Simulation summary

CuAu-I ordered InGaAs2 in P-4m2, Si on Ga's site next to interstitial H, In and Ga in alternate (001) planes (the real alloy is mostly random), charge 0, Cs symmetry, local vibrational mode: the 3rd highest of 5, a bend or wag of H across its bond to Si by r²SCAN -> isotope shift of the harmonic wavenumber (D in place of the defect's H) -233.4 cm-1, harmonic H/D wavenumber ratio (D in place of the defect's H) 1.401
the aqueous cleavage of the Si-F bond of Si(SiH3)3-F (a cluster model of silicon after a halogen's etch) by HO2⁻ (keeping its O-O bond), 3 further explicit waters, etchant at 1 mol/L, associative path by ωB97M-V/SMD//B3LYP-D4 (remark: this method missed its lab check; the change with temperature is unreliable) -> Gibbs energy barrier at 80 °C (largest rise from the reactants or any minimum reached first, even off the path) 43.2 kJ/mol, log10 of the Eyring rate per bond in s⁻¹ (80 °C, 1 mol/L of etchant) 6.5
bare Ru(0001) surface, adsorbed product of the step RuO4 → RuO3* + O*, adsorbate coverage of 0.99 per nm² by r2SCAN on r2SCAN+rVV10 geometries (remark: the product may have lower forms) -> work function with the adsorbate 5.58 eV
SiO2(0001) (α-quartz, 9.7 geminal SiOH/nm²), etch step (*O)2SiF2 + H2O(g) + H2O(g) → (*O)SiF2(OH) + *OH + H2O(g) (H2O breaking the Si-O back bond, with a second H2O as the proton's relay), 1.44 nm² supercell by r2SCAN+rVV10 (remark: not checked against measurements; a better way to the gas may need less) -> desorption energy of the gaseous product 0.66 eV